Calculations on 4-layer GaS with AbbA CaaC BccB CbbC stacking (sites lettered from the bottom, anions in capitals) with rev-vdW-DF2 with spin-orbit coupling (remark: not checked against measurements) yield an electrostatic potential offset of layer 2 relative to layer 1 (averaged over each layer's atoms, layers labelled from the bottom) of 23.4 mV, an electrostatic potential offset of layer 3 relative to layer 2 (averaged over each layer's atoms, layers labelled from the bottom) of 16.8 mV and an electrostatic potential offset of layer 4 relative to layer 3 (averaged over each layer's atoms, layers labelled from the bottom) of -7.1 mV.
Calculations on MoSe2, 5 layers, stacked AbA BcB CaC BcB AbA (sites lettered from the bottom, anions in capitals) with rev-vdW-DF2 with spin-orbit coupling (remark: not checked against measurements) yield an electrostatic potential offset of layer 2 relative to layer 1 (averaged over each layer's atoms, layers labelled from the bottom) of -43.7 mV, an electrostatic potential offset of layer 3 relative to layer 2 (averaged over each layer's atoms, layers labelled from the bottom) of -52.0 mV, an electrostatic potential offset of layer 4 relative to layer 3 (averaged over each layer's atoms, layers labelled from the bottom) of 52.0 mV and an electrostatic potential offset of layer 5 relative to layer 4 (averaged over each layer's atoms, layers labelled from the bottom) of 43.7 mV.
Calculations on AbA-BcB-AbA-BcB-CaC-BcB-stacked 6L WSe2 (sites lettered from the bottom, anions in capitals) with LDA (remark: not checked against measurements) yield an electrostatic potential offset of layer 2 relative to layer 1 (averaged over each layer's atoms, layers labelled from the bottom) of -49.8 mV, an electrostatic potential offset of layer 3 relative to layer 2 (averaged over each layer's atoms, layers labelled from the bottom) of 60.7 mV, an electrostatic potential offset of layer 4 relative to layer 3 (averaged over each layer's atoms, layers labelled from the bottom) of -63.5 mV, an electrostatic potential offset of layer 5 relative to layer 4 (averaged over each layer's atoms, layers labelled from the bottom) of -62.5 mV and an electrostatic potential offset of layer 6 relative to layer 5 (averaged over each layer's atoms, layers labelled from the bottom) of 49.6 mV.
Calculations on a 4-layer stack of GaSe in AbbA BccB CaaC AccA stacking (sites lettered from the bottom, anions in capitals) with r²SCAN+rVV10 (remark: not checked against measurements) yield an electrostatic potential offset of layer 2 relative to layer 1 (averaged over each layer's atoms, layers labelled from the bottom) of -10.7 mV, an upward e⁻ transfer (layer 1 → layer 2) of 0.60 ×10¹² cm⁻², an electrostatic potential offset of layer 3 relative to layer 2 (averaged over each layer's atoms, layers labelled from the bottom) of -18.2 mV, an upward e⁻ transfer (layer 2 → layer 3) of 0.64 ×10¹² cm⁻², an electrostatic potential offset of layer 4 relative to layer 3 (averaged over each layer's atoms, layers labelled from the bottom) of -7.0 mV and an upward e⁻ transfer (layer 3 → layer 4) of 0.02 ×10¹² cm⁻².
Calculations on few-layer WS2 (N = 6) with AbA BcB AbA CaC BcB CaC stacking (sites lettered from the bottom, anions in capitals) with rev-vdW-DF2 with spin-orbit coupling (remark: not checked against measurements) yield an electrostatic potential offset of layer 2 relative to layer 1 (averaged over each layer's atoms, layers labelled from the bottom) of -50.7 mV, an electrostatic potential offset of layer 3 relative to layer 2 (averaged over each layer's atoms, layers labelled from the bottom) of 59.8 mV, an electrostatic potential offset of layer 4 relative to layer 3 (averaged over each layer's atoms, layers labelled from the bottom) of 60.7 mV, an electrostatic potential offset of layer 5 relative to layer 4 (averaged over each layer's atoms, layers labelled from the bottom) of 60.1 mV and an electrostatic potential offset of layer 6 relative to layer 5 (averaged over each layer's atoms, layers labelled from the bottom) of -67.9 mV.